Simulation summary

PET-MAD-S 1.6 (machine-learned potential) run on orthorhombic Ge5S3Se2 (Immm, #71) finished: mean atomic volume = 20.9 Å3/atom
EV93 run on cubic BPd3Sc (Pm-3m, #221), same cell size and shape as LaPd3B finished: mean density of states in a window of roughly ±0.2 eV centred on E_F = 0.796 states/eV per atom